Task: estimate the r2SCAN meta-GGA result for monoclinic GaS2Sc6Se3 [C2/m].
Answer: plasma frequency 3.55 eV, rms Fermi velocity 4.37 ×10⁵ m/s, resistivity times mean free path 18.5 ×10⁻¹⁶ Ω m², lowest plasma frequency 2.60 eV, highest plasma frequency 3.94 eV and resistivity times mean free path along best axis 14.5 ×10⁻¹⁶ Ω m²

Q: What does HSE06 hybrid DFT give for Sr4AlNbO8 [P21/c]?
A: The calculated least direct gap is 4.61 eV and the calculated band gap with spin-orbit coupling is 4.61 eV.